Calculated properties

Calculations on BiAu3Sr2 (space group Fmmm, #69) with r2SCAN+D3(BJ)-ATM yield a density of states within about 0.4 eV of the Fermi level of 0.275 states/eV per atom.